formula, space group, system, method, density of states within about 0.4 eV of the Fermi level [states/eV per atom]
TiNiSi4, C2/m, "neutral Ni-on-Ti antisite, 36-atom cell", HSE06, 0.260
Ti4MoRu3, P4/mmm, "neutral Ru-on-Ti antisite (next to 4 Mo and 4 Ru), 32-atom cell", PBEsol, 0.519